{"compound": "SiO2", "system": "recoiling Si atom, α-quartz structure, bonded to 4 O, 180-atom cell at 0 K, kicked along [-0.41 0.18 0.24 -1], 51° from pointing at a bonded neighbour, on a line that passes 1.2 Å from the O atom 1.1 Å ahead, one trajectory after a recoil of 32.6 eV", "method": "r²SCAN molecular dynamics", "final number of oxygen vacancies (V_O)": 0.00, "final number of silicon vacancies (V_Si)": 0.00, "number of surviving interstitials, off-site atoms and antisites": 8, "number of replacement atoms (excluding antisites)": 0.00, "final PKA displacement [Å]": 2.8}